Simulation summary

With harmonic transition-state theory on optB88-vdW//rev-vdW-DF2, we obtain for HCHO* decomposition to HCO* + H* over Ru(0001) in the presence of coadsorbed ethylcyclopentadienyl (EtCp) at 1.9 nm⁻² (lateral cell area: 1.59 nm²) (remark: the same calculation in rev-vdW-DF2 missed its lab check on clean surfaces' barriers; an adsorbed state may be short-lived) a log10(k_rev/s⁻¹) at 300 °C, per site at unit coverages of 9.0.
Calculations on the reaction IrH(PF3)4* → Ir(PF3)4* + H* on Ir(111) precovered with 3.7 N per nm² (1.61 nm² cell) with harmonic transition-state theory on RPBE//rev-vdW-DF2 (remark: an adsorbed state may be short-lived; the barrier may be too low, as DFT didn't follow the whole path) yield a log10(k_rev/s⁻¹) at 300 °C, per site at unit coverages of 8.3.
With harmonic transition-state theory on RPBE//rev-vdW-DF2, we obtain for the reaction RhCp(CO)2* + H* → Rh(CO)2* + CpH* on Rh(111) (remark: a ligand is bound by another atom than usual; the path may rise further; only an estimate, as no saddle converged) a log10(k_rev/s⁻¹) at 300 °C, per site at unit coverages of 10.8.